Relaxed structures from a DFT study of these cases:
- dimethylbis(methylcyclopentadienyl)hafnium adsorbed on TiN(111), with a full layer of O in the places of the next N, and H on one O in three
- the reaction O-H* + Hf(MeCp)2Me2 → O-Hf(MeCp)2Me* + CH4 (Hf(MeCp)2Me2 = dimethylbis(methylcyclopentadienyl)hafnium) on TiN(111), with a full layer of O in the places of the next N, and H on one O in three
- the reaction O-H* + Hf(MeCp)2Me2 → O-Hf(MeCp)Me2* + MeCpH (Hf(MeCp)2Me2 = dimethylbis(methylcyclopentadienyl)hafnium) on TiN(111), with a full layer of O in the places of the next N, and H on one O in three

They can include metastable forms and reference structures, such as a clean host or a free molecule. Learned potentials proposed many of the starting structures, and made any amorphous part.

A slab (C14H27HfN63O42Ti84), relaxed in r2SCAN+rVV10 with the first 84 atoms held:
231
Lattice="13.6884 0 0 -6.8442 11.8545 0 0 0 32.5" pbc="T T F"
O 4.563 0 6
O 1.63 0.564 6
O 12.385 1.129 6
O 9.452 1.694 6
O 6.518 2.258 6
O 3.585 2.822 6
O 0.652 3.387 6
O -2.281 3.952 6
O 8.474 4.516 6
O 5.541 5.08 6
O 2.607 5.645 6
O -0.326 6.21 6
O -3.259 6.774 6
O 7.496 7.338 6
O 4.563 7.903 6
O 1.63 8.468 6
O -1.304 9.032 6
O -4.237 9.596 6
O 6.518 10.161 6
O 3.585 10.726 6
O 0.652 11.29 6
Ti 9.126 0 6.95
Ti 6.192 0.564 6.95
Ti 3.259 1.129 6.95
Ti 0.326 1.694 6.95
Ti 11.081 2.258 6.95
Ti 8.148 2.822 6.95
Ti 5.215 3.387 6.95
Ti 2.281 3.952 6.95
Ti -0.652 4.516 6.95
Ti 10.103 5.08 6.95
Ti 7.17 5.645 6.95
Ti 4.237 6.21 6.95
Ti 1.304 6.774 6.95
Ti -1.63 7.338 6.95
Ti -4.563 7.903 6.95
Ti 6.192 8.468 6.95
Ti 3.259 9.032 6.95
Ti 0.326 9.596 6.95
Ti -2.607 10.161 6.95
Ti -5.541 10.726 6.95
Ti 5.215 11.29 6.95
N 0 0 8.17
N 10.755 0.564 8.17
N 7.822 1.129 8.17
N 4.889 1.694 8.17
N 1.956 2.258 8.17
N -0.978 2.822 8.17
N 9.778 3.387 8.17
N 6.844 3.952 8.17
N 3.911 4.516 8.17
N 0.978 5.08 8.17
N -1.956 5.645 8.17
N 8.8 6.21 8.17
N 5.866 6.774 8.17
N 2.933 7.338 8.17
N 0 7.903 8.17
N -2.933 8.468 8.17
N 7.822 9.032 8.17
N 4.889 9.596 8.17
N 1.956 10.161 8.17
N -0.978 10.726 8.17
N -3.911 11.29 8.17
Ti 4.563 0 9.389
Ti 1.63 0.564 9.389
Ti 12.385 1.129 9.389
Ti 9.452 1.694 9.389
Ti 6.518 2.258 9.389
Ti 3.585 2.822 9.389
Ti 0.652 3.387 9.389
Ti -2.281 3.952 9.389
Ti 8.474 4.516 9.389
Ti 5.541 5.08 9.389
Ti 2.607 5.645 9.389
Ti -0.326 6.21 9.389
Ti -3.259 6.774 9.389
Ti 7.496 7.338 9.389
Ti 4.563 7.903 9.389
Ti 1.63 8.468 9.389
Ti -1.304 9.032 9.389
Ti -4.237 9.596 9.389
Ti 6.518 10.161 9.389
Ti 3.585 10.726 9.389
Ti 0.652 11.29 9.389
N 9.123 0.003 10.612
N 6.196 0.566 10.612
N 3.258 1.126 10.613
N 0.323 1.697 10.613
N 11.085 2.26 10.613
N 8.147 2.819 10.612
N 5.211 3.39 10.613
N 2.285 3.954 10.612
N -0.653 4.512 10.613
N 10.1 5.084 10.612
N 7.174 5.647 10.613
N 4.236 6.206 10.612
N 1.3 6.778 10.613
N -1.626 7.34 10.613
N 9.125 7.9 10.613
N 6.189 8.471 10.612
N 3.263 9.035 10.612
N 0.325 9.593 10.613
N -2.611 10.164 10.613
N -5.537 10.727 10.613
N 5.214 11.287 10.613
Ti 0 0.001 11.834
Ti 10.756 0.565 11.833
Ti 4.889 1.695 11.834
Ti 1.955 2.259 11.834
Ti 9.777 3.39 11.834
Ti 6.845 3.951 11.834
Ti 0.976 5.081 11.833
Ti -1.956 5.646 11.835
Ti 5.866 6.775 11.834
Ti 2.933 7.34 11.832
Ti -2.933 8.469 11.834
Ti 7.821 9.033 11.834
Ti 1.955 10.162 11.833
Ti -0.979 10.726 11.833
Ti 7.821 1.13 11.851
Ti -0.979 2.823 11.852
Ti 3.911 4.517 11.851
Ti 8.799 6.212 11.851
Ti -0.001 7.904 11.852
Ti 4.889 9.598 11.851
Ti -3.912 11.292 11.851
N 1.638 0.557 13.068
N 12.387 1.142 13.069
N 9.442 1.689 13.065
N 6.526 2.252 13.065
N 3.586 2.835 13.065
N 0.64 3.383 13.068
N -2.273 3.944 13.069
N 8.476 4.529 13.067
N 5.529 5.079 13.065
N 2.615 5.639 13.066
N -0.324 6.223 13.068
N -3.27 6.77 13.068
N 7.505 7.332 13.068
N 4.566 7.917 13.067
N 1.618 8.464 13.067
N -1.295 9.025 13.069
N -4.234 9.61 13.067
N 6.507 10.158 13.069
N 3.595 10.718 13.067
N 0.655 11.301 13.065
N -2.292 11.851 13.067
Ti 6.122 0.541 14.245
Ti 3.275 1.209 14.246
Ti 8.162 2.896 14.243
Ti 5.271 3.341 14.243
Ti -0.637 4.598 14.25
Ti 7.094 5.62 14.246
Ti 1.365 6.722 14.25
Ti -4.547 7.984 14.247
Ti 3.182 9.007 14.248
Ti -5.619 10.699 14.249
Ti 0.389 1.643 14.251
Ti 11.002 2.233 14.252
Ti 2.206 3.928 14.252
Ti 10.163 5.026 14.251
Ti 4.251 6.29 14.251
Ti -1.707 7.314 14.251
Ti 6.254 8.415 14.251
Ti 0.34 9.68 14.251
Ti -2.545 10.109 14.25
Ti 5.231 11.372 14.251
Ti 2.342 11.803 14.252
O 0.001 0.001 15.27
O 10.756 0.565 15.268
O 4.891 1.694 15.275
O 1.96 2.259 15.273
O 9.774 3.389 15.272
O 6.842 3.954 15.275
O 0.976 5.082 15.267
O -1.957 5.646 15.27
O 5.868 6.772 15.271
O 2.933 7.341 15.266
O -2.934 8.47 15.27
O 7.823 9.032 15.27
O 1.956 10.161 15.266
O -0.979 10.729 15.271
O 7.829 1.12 15.363
O -0.978 2.823 15.382
O 3.902 4.527 15.361
O 8.8 6.212 15.383
O 0.001 7.905 15.382
O 4.888 9.597 15.382
O -3.911 11.29 15.383
H 7.829 1.125 16.335
H -0.978 2.825 16.345
H 3.892 4.528 16.333
H 8.811 6.23 16.345
H 0.01 7.905 16.344
H 4.88 9.596 16.344
H -3.927 11.275 16.345
H 4.211 2.605 17.285
H 7.41 3.021 17.283
H 5.801 4.774 17.533
H 5.83 0.85 17.555
C 7.416 2.33 18.115
C 4.215 3.3 18.114
C 5.06 4.445 18.249
C 6.573 1.187 18.265
H 9.158 4.335 18.917
H 2.493 1.291 18.973
H 1.349 2.626 19.046
H 10.292 2.997 19.048
C 8.254 2.419 19.252
C 3.382 3.223 19.255
C 9.358 3.402 19.447
C 6.889 0.586 19.503
C 2.281 2.24 19.469
C 4.747 5.061 19.48
Hf 5.82 2.827 19.941
H 5.222 5.938 19.889
H -0.43 11.568 19.925
C 7.904 1.353 20.115
C 3.735 4.3 20.104
H 2.116 2.043 20.528
H 9.513 3.633 20.501
H 4.213 0.695 21.027
H 7.433 4.978 20.976
H 8.336 1.169 21.088
H 3.306 4.494 21.077
C 4.794 1.523 21.445
C 6.857 4.158 21.415
H 7.546 3.581 22.041
H 5.544 1.077 22.108
H 4.111 2.111 22.068
H 6.112 4.615 22.076

A slab (C14H27HfN63O42Ti84), relaxed in r2SCAN+rVV10 with the first 84 atoms held:
231
Lattice="13.6884 0 0 -6.8442 11.8545 0 0 0 32.5" pbc="T T F"
O 4.563 0 6
O 1.63 0.564 6
O 12.385 1.129 6
O 9.452 1.694 6
O 6.518 2.258 6
O 3.585 2.822 6
O 0.652 3.387 6
O -2.281 3.952 6
O 8.474 4.516 6
O 5.541 5.08 6
O 2.607 5.645 6
O -0.326 6.21 6
O -3.259 6.774 6
O 7.496 7.338 6
O 4.563 7.903 6
O 1.63 8.468 6
O -1.304 9.032 6
O -4.237 9.596 6
O 6.518 10.161 6
O 3.585 10.726 6
O 0.652 11.29 6
Ti 9.126 0 6.95
Ti 6.192 0.564 6.95
Ti 3.259 1.129 6.95
Ti 0.326 1.694 6.95
Ti 11.081 2.258 6.95
Ti 8.148 2.822 6.95
Ti 5.215 3.387 6.95
Ti 2.281 3.952 6.95
Ti -0.652 4.516 6.95
Ti 10.103 5.08 6.95
Ti 7.17 5.645 6.95
Ti 4.237 6.21 6.95
Ti 1.304 6.774 6.95
Ti -1.63 7.338 6.95
Ti -4.563 7.903 6.95
Ti 6.192 8.468 6.95
Ti 3.259 9.032 6.95
Ti 0.326 9.596 6.95
Ti -2.607 10.161 6.95
Ti -5.541 10.726 6.95
Ti 5.215 11.29 6.95
N 0 0 8.17
N 10.755 0.564 8.17
N 7.822 1.129 8.17
N 4.889 1.694 8.17
N 1.956 2.258 8.17
N -0.978 2.822 8.17
N 9.778 3.387 8.17
N 6.844 3.952 8.17
N 3.911 4.516 8.17
N 0.978 5.08 8.17
N -1.956 5.645 8.17
N 8.8 6.21 8.17
N 5.866 6.774 8.17
N 2.933 7.338 8.17
N 0 7.903 8.17
N -2.933 8.468 8.17
N 7.822 9.032 8.17
N 4.889 9.596 8.17
N 1.956 10.161 8.17
N -0.978 10.726 8.17
N -3.911 11.29 8.17
Ti 4.563 0 9.389
Ti 1.63 0.564 9.389
Ti 12.385 1.129 9.389
Ti 9.452 1.694 9.389
Ti 6.518 2.258 9.389
Ti 3.585 2.822 9.389
Ti 0.652 3.387 9.389
Ti -2.281 3.952 9.389
Ti 8.474 4.516 9.389
Ti 5.541 5.08 9.389
Ti 2.607 5.645 9.389
Ti -0.326 6.21 9.389
Ti -3.259 6.774 9.389
Ti 7.496 7.338 9.389
Ti 4.563 7.903 9.389
Ti 1.63 8.468 9.389
Ti -1.304 9.032 9.389
Ti -4.237 9.596 9.389
Ti 6.518 10.161 9.389
Ti 3.585 10.726 9.389
Ti 0.652 11.29 9.389
N 9.122 0.004 10.612
N 6.196 0.567 10.613
N 3.259 1.125 10.613
N 0.323 1.697 10.613
N 11.085 2.261 10.612
N 8.147 2.819 10.613
N 5.212 3.39 10.614
N 2.285 3.953 10.613
N -0.653 4.513 10.612
N 10.1 5.084 10.613
N 7.174 5.646 10.613
N 4.236 6.206 10.613
N 1.3 6.778 10.612
N -1.627 7.341 10.612
N 9.124 7.9 10.613
N 6.19 8.47 10.612
N 3.263 9.034 10.612
N 0.325 9.594 10.612
N -2.611 10.165 10.613
N -5.537 10.727 10.613
N 5.214 11.286 10.612
Ti 0.001 0.002 11.835
Ti 10.757 0.566 11.832
Ti 4.888 1.694 11.835
Ti 1.956 2.258 11.834
Ti 9.777 3.389 11.834
Ti 6.845 3.952 11.836
Ti 0.978 5.083 11.832
Ti -1.956 5.647 11.833
Ti 5.867 6.774 11.833
Ti 2.932 7.339 11.832
Ti -2.934 8.469 11.834
Ti 7.822 9.033 11.835
Ti 1.956 10.162 11.832
Ti -0.978 10.727 11.834
Ti 7.822 1.13 11.852
Ti -0.978 2.825 11.85
Ti 3.911 4.517 11.852
Ti 8.8 6.211 11.852
Ti -0.002 7.905 11.851
Ti 4.889 9.597 11.85
Ti -3.913 11.291 11.853
N 1.638 0.557 13.069
N 12.387 1.141 13.066
N 9.442 1.693 13.065
N 6.527 2.25 13.07
N 3.587 2.836 13.068
N 0.641 3.385 13.065
N -2.273 3.946 13.066
N 8.477 4.527 13.07
N 5.529 5.077 13.068
N 2.616 5.638 13.067
N -0.324 6.225 13.065
N -3.271 6.771 13.068
N 7.505 7.331 13.068
N 4.565 7.915 13.065
N 1.617 8.465 13.066
N -1.295 9.026 13.069
N -4.235 9.61 13.069
N 6.508 10.156 13.067
N 3.593 10.717 13.063
N 0.652 11.302 13.066
N -2.292 11.852 13.07
Ti 3.271 1.211 14.25
Ti 0.385 1.644 14.248
Ti 11.008 2.233 14.246
Ti 2.203 3.927 14.249
Ti -0.637 4.6 14.245
Ti 10.164 5.027 14.249
Ti 7.093 5.62 14.249
Ti 4.252 6.291 14.249
Ti 1.365 6.723 14.247
Ti -1.709 7.314 14.249
Ti -4.549 7.986 14.249
Ti 3.183 9.008 14.25
Ti -2.546 10.109 14.249
Ti 5.226 11.362 14.242
Ti 2.338 11.806 14.239
Ti 6.118 0.541 14.259
Ti 8.162 2.899 14.256
Ti 5.277 3.335 14.251
Ti 6.252 8.416 14.254
Ti 0.343 9.68 14.25
Ti -5.62 10.702 14.251
O 13.681 0.002 15.278
O 10.761 0.566 15.27
O 4.885 1.695 15.271
O 1.954 2.259 15.271
O 9.781 3.384 15.279
O 6.845 3.953 15.271
O 0.977 5.083 15.267
O -1.955 5.646 15.269
O 5.866 6.773 15.269
O 2.932 7.34 15.268
O -2.934 8.469 15.271
O 7.821 9.034 15.272
O 1.958 10.164 15.269
O -0.977 10.725 15.272
O 7.819 1.128 15.364
O -0.972 2.842 15.369
O 3.91 4.518 15.381
O 8.799 6.211 15.381
O 0 7.904 15.38
O 4.884 9.585 15.365
O -3.912 11.292 15.383
H 7.92 1.082 16.333
H -0.95 2.875 16.335
H 3.909 4.52 16.343
H 8.796 6.216 16.344
H 0.001 7.899 16.342
H 4.858 9.591 16.337
H -3.906 11.292 16.345
H 12.542 0.993 17.132
H 9.513 0.702 17.224
H 5.111 10.763 17.581
H 10.687 2.862 17.707
C 12.377 1.462 18.092
C 8.985 0.73 18.185
H 3.741 9.781 18.195
H 1.386 11.793 18.209
H 8.498 1.704 18.294
C 11.392 2.43 18.404
C 4.616 10.382 18.478
H -6.32 11.317 18.548
H 5.321 9.726 18.995
H 1.498 0.759 19.242
C -0.602 1.132 19.274
C 0.563 0.201 19.351
Hf 10.691 0.334 19.584
C 11.467 2.68 19.794
H 6.977 0.721 20.193
H 1.465 10.163 20.247
C 12.516 1.884 20.325
H -6.241 11.527 20.305
H 10.847 3.368 20.351
C 2.157 10.757 20.826
H 7.71 2.086 21.038
C 7.513 1.015 21.095
H 3.898 9.395 21.058
C 3.442 10.353 21.248
C 8.774 0.233 21.258
H -0.858 1.86 21.359
C 9.945 0.656 21.929
H 6.85 0.846 21.948
C 4.038 11.442 21.922
H 10.091 1.627 22.379
H 5.021 11.454 22.37

A slab (C13H23HfN63O42Ti84), relaxed in r2SCAN+rVV10 with the first 84 atoms held:
226
Lattice="13.6884 0 0 -6.8442 11.8545 0 0 0 32.5" pbc="T T F"
O 4.563 0 6
O 1.629 0.565 6
O 12.385 1.129 6
O 9.452 1.694 6
O 6.518 2.258 6
O 3.585 2.823 6
O 0.652 3.387 6
O -2.281 3.952 6
O 8.474 4.516 6
O 5.541 5.081 6
O 2.607 5.645 6
O -0.326 6.21 6
O -3.259 6.774 6
O 7.496 7.339 6
O 4.563 7.903 6
O 1.63 8.467 6
O -1.304 9.032 6
O -4.237 9.597 6
O 6.518 10.161 6
O 3.585 10.726 6
O 0.652 11.29 6
Ti 9.126 0 6.95
Ti 6.192 0.565 6.95
Ti 3.259 1.129 6.95
Ti 0.326 1.694 6.95
Ti 11.081 2.258 6.95
Ti 8.148 2.823 6.95
Ti 5.215 3.387 6.95
Ti 2.281 3.952 6.95
Ti -0.652 4.516 6.95
Ti 10.103 5.081 6.95
Ti 7.17 5.645 6.95
Ti 4.237 6.21 6.95
Ti 1.304 6.774 6.95
Ti -1.63 7.339 6.95
Ti -4.563 7.903 6.95
Ti 6.192 8.467 6.95
Ti 3.259 9.032 6.95
Ti 0.326 9.597 6.95
Ti -2.607 10.161 6.95
Ti -5.541 10.726 6.95
Ti 5.215 11.29 6.95
N 0 0 8.17
N 10.755 0.565 8.17
N 7.822 1.129 8.17
N 4.889 1.694 8.17
N 1.956 2.258 8.17
N -0.978 2.823 8.17
N 9.777 3.387 8.17
N 6.844 3.952 8.17
N 3.911 4.516 8.17
N 0.978 5.081 8.17
N -1.956 5.645 8.17
N 8.8 6.21 8.17
N 5.866 6.774 8.17
N 2.933 7.339 8.17
N 0 7.903 8.17
N -2.933 8.467 8.17
N 7.822 9.032 8.17
N 4.889 9.597 8.17
N 1.956 10.161 8.17
N -0.978 10.726 8.17
N -3.911 11.29 8.17
Ti 4.563 0 9.389
Ti 1.629 0.565 9.389
Ti 12.385 1.129 9.389
Ti 9.452 1.694 9.389
Ti 6.518 2.258 9.389
Ti 3.585 2.823 9.389
Ti 0.652 3.387 9.389
Ti -2.281 3.952 9.389
Ti 8.474 4.516 9.389
Ti 5.541 5.081 9.389
Ti 2.607 5.645 9.389
Ti -0.326 6.21 9.389
Ti -3.259 6.774 9.389
Ti 7.496 7.339 9.389
Ti 4.563 7.903 9.389
Ti 1.63 8.467 9.389
Ti -1.304 9.032 9.389
Ti -4.237 9.597 9.389
Ti 6.518 10.161 9.389
Ti 3.585 10.726 9.389
Ti 0.652 11.29 9.389
N 9.121 0.006 10.615
N 6.199 0.566 10.614
N 3.262 1.125 10.613
N 0.322 1.696 10.609
N 11.083 2.26 10.612
N 8.146 2.817 10.615
N 5.213 3.39 10.613
N 2.285 3.954 10.61
N -0.653 4.513 10.61
N 10.098 5.081 10.614
N 7.175 5.644 10.615
N 4.237 6.207 10.61
N 1.3 6.779 10.611
N -1.626 7.342 10.611
N 9.125 7.9 10.611
N 6.19 8.469 10.611
N 3.26 9.037 10.614
N 0.325 9.594 10.613
N -2.607 10.166 10.616
N -5.537 10.725 10.61
N 5.21 11.286 10.613
Ti 0.001 0.001 11.831
Ti 10.752 0.561 11.838
Ti 4.894 1.689 11.837
Ti 1.956 2.259 11.827
Ti -0.978 2.826 11.843
Ti 9.77 3.385 11.839
Ti 6.85 3.949 11.841
Ti 3.912 4.518 11.845
Ti 0.977 5.083 11.83
Ti -1.956 5.646 11.83
Ti 8.802 6.219 11.843
Ti 5.865 6.772 11.838
Ti 2.933 7.34 11.83
Ti -0.001 7.906 11.849
Ti -2.934 8.468 11.838
Ti 7.822 9.032 11.837
Ti 4.892 9.591 11.841
Ti 1.954 10.17 11.842
Ti -0.975 10.731 11.843
Ti -3.919 11.288 11.839
Ti 7.821 1.131 11.862
N 1.642 0.556 13.06
N 12.388 1.142 13.058
N 9.437 1.693 13.073
N 6.533 2.25 13.074
N 3.584 2.836 13.055
N 0.64 3.384 13.061
N -2.271 3.946 13.06
N 8.471 4.513 13.077
N 5.53 5.08 13.063
N 2.617 5.638 13.063
N -0.324 6.225 13.063
N -3.275 6.769 13.066
N 7.508 7.325 13.069
N 4.563 7.92 13.065
N 1.617 8.464 13.063
N -1.296 9.026 13.068
N -4.231 9.611 13.067
N 6.503 10.158 13.062
N 3.583 10.728 13.073
N 0.653 11.305 13.075
N -2.278 11.853 13.073
Ti 3.274 1.209 14.236
Ti 0.385 1.638 14.24
Ti 11.012 2.236 14.237
Ti 5.271 3.345 14.222
Ti 2.203 3.924 14.242
Ti -0.637 4.601 14.242
Ti 10.161 5.027 14.241
Ti 4.254 6.292 14.246
Ti 1.366 6.722 14.245
Ti -1.71 7.315 14.247
Ti 6.252 8.418 14.243
Ti 3.179 9.01 14.241
Ti 0.335 9.674 14.247
Ti -5.615 10.699 14.241
Ti 5.227 11.372 14.24
Ti 9.132 0 14.283
Ti 6.185 0.559 14.293
Ti 8.149 2.84 14.313
Ti 7.095 5.612 14.254
Ti -4.551 7.983 14.253
Ti -2.542 10.116 14.252
O 10.776 0.58 15.246
O 4.871 1.696 15.22
O 9.796 3.388 15.244
O -0.001 0 15.261
O 1.957 2.256 15.259
O 6.831 3.954 15.274
O 0.978 5.08 15.265
O -1.957 5.644 15.263
O 5.866 6.774 15.267
O 2.932 7.343 15.268
O -2.933 8.47 15.269
O 7.82 9.035 15.268
O 1.945 10.144 15.252
O -0.977 10.719 15.286
O -0.971 2.828 15.376
O 3.905 4.518 15.378
O 8.803 6.202 15.386
O -0.003 7.897 15.379
O 4.888 9.601 15.384
O -3.914 11.298 15.384
O 7.84 1.13 15.601
H -0.944 2.852 16.338
H 3.867 4.54 16.34
H 8.828 6.174 16.348
H -0.002 7.886 16.341
H 4.942 9.579 16.346
H -3.974 11.304 16.345
H 3.179 10.952 16.743
H 5.365 2.921 17.006
H 5.102 0.24 17.076
H 8.205 3.977 17.429
H 9.82 3.274 17.57
H 0.285 9.79 17.615
C 2.921 11.363 17.695
Hf 7.918 1.228 17.777
H 11.09 1.271 17.845
C 5.611 2.28 17.831
C 5.469 0.871 17.868
H 1.731 8.816 17.869
C 8.815 3.264 17.994
C 10.331 0.648 18.289
C 1.11 9.599 18.311
H 6.494 4.793 18.647
C 1.926 10.833 18.557
H 8.881 3.614 19.027
C 5.964 0.427 19.111
C 6.161 2.714 19.055
H 0.687 9.22 19.243
H -0.852 11.258 19.447
C 9.702 0.836 19.543
C 6.293 4.132 19.491
C 1.929 11.644 19.717
C 6.405 1.564 19.835
H 5.357 4.459 19.953
H 9.902 1.632 20.244
H 7.087 4.265 20.227
H 1.304 11.493 20.583
H 6.832 1.566 20.827

A slab (C13H23HfN63O42Ti84), relaxed in r2SCAN+rVV10 with the first 84 atoms held:
226
Lattice="13.6884 0 0 -6.8442 11.8545 0 0 0 32.5" pbc="T T F"
O 4.563 0 6
O 1.63 0.564 6
O 12.385 1.129 6
O 9.452 1.694 6
O 6.518 2.258 6
O 3.585 2.822 6
O 0.652 3.387 6
O -2.281 3.952 6
O 8.474 4.516 6
O 5.541 5.08 6
O 2.607 5.645 6
O -0.326 6.21 6
O -3.259 6.774 6
O 7.496 7.338 6
O 4.563 7.903 6
O 1.63 8.468 6
O -1.304 9.032 6
O -4.237 9.596 6
O 6.518 10.161 6
O 3.585 10.726 6
O 0.652 11.29 6
Ti 9.126 0 6.95
Ti 6.192 0.564 6.95
Ti 3.259 1.129 6.95
Ti 0.326 1.694 6.95
Ti 11.081 2.258 6.95
Ti 8.148 2.822 6.95
Ti 5.215 3.387 6.95
Ti 2.281 3.952 6.95
Ti -0.652 4.516 6.95
Ti 10.103 5.08 6.95
Ti 7.17 5.645 6.95
Ti 4.237 6.21 6.95
Ti 1.304 6.774 6.95
Ti -1.63 7.338 6.95
Ti -4.563 7.903 6.95
Ti 6.192 8.468 6.95
Ti 3.259 9.032 6.95
Ti 0.326 9.596 6.95
Ti -2.607 10.161 6.95
Ti -5.541 10.726 6.95
Ti 5.215 11.29 6.95
N 0 0 8.169
N 10.755 0.564 8.169
N 7.822 1.129 8.169
N 4.889 1.694 8.169
N 1.956 2.258 8.169
N -0.978 2.822 8.169
N 9.778 3.387 8.169
N 6.844 3.952 8.169
N 3.911 4.516 8.169
N 0.978 5.08 8.169
N -1.956 5.645 8.169
N 8.8 6.21 8.169
N 5.866 6.774 8.169
N 2.933 7.338 8.169
N 0 7.903 8.169
N -2.933 8.468 8.169
N 7.822 9.032 8.169
N 4.889 9.596 8.169
N 1.956 10.161 8.169
N -0.978 10.726 8.169
N -3.911 11.29 8.169
Ti 4.563 0 9.389
Ti 1.63 0.564 9.389
Ti 12.385 1.129 9.389
Ti 9.452 1.694 9.389
Ti 6.518 2.258 9.389
Ti 3.585 2.822 9.389
Ti 0.652 3.387 9.389
Ti -2.281 3.952 9.389
Ti 8.474 4.516 9.389
Ti 5.541 5.08 9.389
Ti 2.607 5.645 9.389
Ti -0.326 6.21 9.389
Ti -3.259 6.774 9.389
Ti 7.496 7.338 9.389
Ti 4.563 7.903 9.389
Ti 1.63 8.468 9.389
Ti -1.304 9.032 9.389
Ti -4.237 9.596 9.389
Ti 6.518 10.161 9.389
Ti 3.585 10.726 9.389
Ti 0.652 11.29 9.389
N 9.121 0.005 10.615
N 6.199 0.566 10.614
N 3.262 1.125 10.613
N 0.322 1.696 10.609
N 11.083 2.26 10.612
N 8.146 2.817 10.615
N 5.213 3.39 10.613
N 2.285 3.955 10.61
N -0.653 4.513 10.61
N 10.098 5.081 10.614
N 7.175 5.644 10.615
N 4.237 6.207 10.61
N 1.3 6.779 10.611
N -1.626 7.342 10.611
N 9.125 7.9 10.611
N 6.19 8.469 10.611
N 3.26 9.038 10.614
N 0.325 9.594 10.613
N -2.607 10.166 10.616
N -5.537 10.725 10.61
N 5.21 11.286 10.613
Ti 0.001 0.001 11.831
Ti 10.752 0.561 11.837
Ti 4.894 1.688 11.837
Ti 1.956 2.259 11.826
Ti -0.978 2.825 11.843
Ti 9.771 3.386 11.839
Ti 6.85 3.949 11.841
Ti 3.912 4.519 11.845
Ti 0.977 5.083 11.83
Ti -1.956 5.646 11.83
Ti 8.802 6.219 11.843
Ti 5.866 6.772 11.838
Ti 2.934 7.34 11.83
Ti -0.001 7.906 11.849
Ti -2.933 8.468 11.838
Ti 7.822 9.032 11.837
Ti 4.892 9.592 11.84
Ti 1.955 10.17 11.842
Ti -0.975 10.731 11.843
Ti -3.919 11.288 11.839
Ti 7.821 1.13 11.86
N 1.642 0.556 13.06
N 12.388 1.142 13.058
N 9.437 1.693 13.073
N 6.534 2.25 13.074
N 3.584 2.836 13.055
N 0.639 3.384 13.061
N -2.27 3.946 13.06
N 8.471 4.513 13.077
N 5.53 5.079 13.063
N 2.617 5.639 13.063
N -0.324 6.225 13.064
N -3.274 6.769 13.067
N 7.508 7.326 13.069
N 4.563 7.92 13.065
N 1.617 8.464 13.063
N -1.296 9.026 13.068
N -4.231 9.611 13.068
N 6.503 10.157 13.062
N 3.583 10.728 13.073
N 0.653 11.306 13.075
N -2.277 11.853 13.073
Ti 3.274 1.209 14.235
Ti 0.385 1.638 14.24
Ti 11.013 2.236 14.237
Ti 5.271 3.346 14.222
Ti 2.203 3.924 14.242
Ti -0.637 4.601 14.242
Ti 10.161 5.028 14.241
Ti 4.254 6.291 14.245
Ti 1.366 6.722 14.245
Ti -1.71 7.315 14.247
Ti 6.253 8.418 14.243
Ti 3.179 9.01 14.242
Ti 0.335 9.673 14.246
Ti -5.615 10.698 14.241
Ti 5.228 11.372 14.24
Ti 9.132 0 14.283
Ti 6.185 0.559 14.294
Ti 8.149 2.841 14.312
Ti 7.095 5.613 14.253
Ti -4.551 7.982 14.253
Ti -2.542 10.116 14.253
O 10.776 0.58 15.246
O 4.872 1.696 15.219
O 9.795 3.388 15.243
O -0.001 0 15.261
O 1.957 2.256 15.258
O 6.831 3.953 15.273
O 0.978 5.08 15.265
O -1.957 5.643 15.263
O 5.867 6.774 15.267
O 2.933 7.343 15.267
O -2.933 8.471 15.269
O 7.82 9.035 15.268
O 1.945 10.145 15.251
O -0.977 10.72 15.286
O -0.971 2.827 15.376
O 3.905 4.518 15.378
O 8.803 6.202 15.386
O -0.002 7.897 15.379
O 4.888 9.601 15.384
O -3.914 11.298 15.384
O 7.841 1.131 15.6
H -0.945 2.851 16.338
H 3.868 4.539 16.34
H 8.827 6.171 16.349
H -0.001 7.888 16.341
H 4.941 9.58 16.346
H -3.972 11.306 16.345
H 3.177 10.953 16.742
H 5.365 2.927 17.006
H 5.107 0.245 17.074
H 8.204 3.983 17.431
H 9.82 3.282 17.573
H 0.298 9.791 17.605
C 2.922 11.366 17.694
Hf 7.92 1.232 17.776
H 11.092 1.273 17.838
C 5.612 2.285 17.83
C 5.472 0.876 17.867
H 1.734 8.813 17.898
C 8.815 3.27 17.996
C 10.334 0.651 18.285
C 1.11 9.606 18.317
C 1.928 10.838 18.56
H 6.492 4.799 18.651
H 8.88 3.62 19.029
C 5.968 0.432 19.109
C 6.16 2.719 19.056
H 0.669 9.242 19.247
H -0.846 11.261 19.444
C 9.708 0.843 19.54
C 6.291 4.136 19.493
C 1.935 11.652 19.718
C 6.407 1.568 19.834
H 5.355 4.461 19.956
H 9.909 1.64 20.239
H 7.084 4.268 20.23
H 1.31 11.503 20.585
H 6.834 1.57 20.826
